Simulation summary

Crystal, Space group, System, expt., Theory, Remark, Result
BaWO4, P21/m, "(001) surface, 7.3 Å film", -, HSE06, -, electron affinity χ 2.91 eV
Pb4SO7, R3, -, "Pb4SO7 (phase not stated): formation enthalpy = -403 kcal/mol, or -1.46 eV/atom (298 K)", SevenNet-0 (machine-learned potential), -, ΔEf -0.66 eV/atom
InGa4BAs6, Pm, -, -, r²SCAN, -, ΔEf -0.27 eV/atom
Ga7Te10, R32, "copper atom occupying a tellurium lattice site (Cu_Te) (site 1 of 5), 1 in 20", -, HSE06, doubtful: it includes the strain energy of another functional's geometry, energy of substitution 3.48 eV
ZrAuIn(1 1 0) slab, F-43m, 20.4 Å film, -, r²SCAN, -, avg. NN distance rNN 2.779 Å; slab thickness d between the centres of the outermost atoms 18.30 Å; smallest interatomic separation 2.739 Å
Ga7PAs2Sb4, Cm, "sulfur atom occupying an arsenic lattice site (S_As) (site 2 of 2), 1 in 6", -, SOGGA, doubtful: it includes the strain energy of another functional's geometry, energy of substitution 0.03 eV
Sc4BBi2, I4/mmm, -, -, SevenNet-l3i5 (machine-learned potential), -, shear modulus (VRH average) 32.67 GPa; polycrystalline Young's modulus (Hill) 83.21 GPa; C11 138.9 GPa; C12 28.01 GPa; C13 19.24 GPa; C33 140.2 GPa
AuCoS2(10-10) slab, R-3m, 9.6 Å film, -, r²SCAN, -, surface energy 1.15 J/m^2
Zr3Ir(1 0 0) slab, I-42m, 13.3 Å film, "bulk Zr3Ir (I-42m): band gap = 0 eV (a metal, no gap)", HISS, -, calculated energy gap 0.00 eV
CuGePSe, R3m, "neutral missing germanium atom (v_Ge), 28-atom cell", -, PBEsol, -, electronic density of states near the Fermi level (within about 0.4 eV) 0.376 states/eV per atom
WPt3Ni(0 1 0) slab, C2/c, 13.7 Å film, -, EAM (force field), -, surface energy 2.66 J/m^2
ordered Ag3In0.5Al0.5, R-3, "lead atom occupying an indium lattice site (Pb_In), 1 in 4", -, PET-OMat-S (machine-learned potential), -, energy of substitution 0.48 eV
Ca2ZrPbO6, R3, "neutral Pb-on-Ca antisite (site 1 of 2), 40-atom cell", -, HSE06, -, calculated maximum gap around the Fermi energy 2.994 eV; calculated E_gap (HOMO-LUMO) 2.994 eV
RuCoAl(0 0 1) slab, Cmcm, 10.6 Å film, -, PBEsol, -, net spin moment 0.69 Bohr magnetons per atom
Hf2PdNi9, P4/mmm, "neutral missing nickel atom (v_Ni) (site 3 of 4), 48-atom cell, from the pure elements", -, SevenNet-l3i5 (machine-learned potential), -, E_f 1.67 eV
Pd8SbSe2(1 1 0) slab, C2/m, 7.7 Å film, -, LDA, doubtful: it includes the strain energy of another functional's geometry, surface energy 1.53 J/m^2